When WMo3 (P2/m) is calculated with DFT (PBEsol) (remark: without LO-TO splitting), the highest-frequency Γ mode without LO–TO splitting is 265 cm^-1. When TiCuAl2 (P3m1) is calculated with DFT (PBEsol) (remark: without LO-TO splitting), the highest-frequency Γ mode without LO–TO splitting is 322 cm^-1. We ran DFT-LDA on cubic zirconium trialuminide (remark: without LO-TO splitting) and found that its highest-frequency Γ mode without LO–TO splitting is 333 cm^-1. We ran PET-OMAD-S (machine-learned potential) on ScAg2Mg (Fm-3m) (remark: without LO-TO splitting) and found that its highest-frequency Γ mode without LO–TO splitting is 240 cm^-1.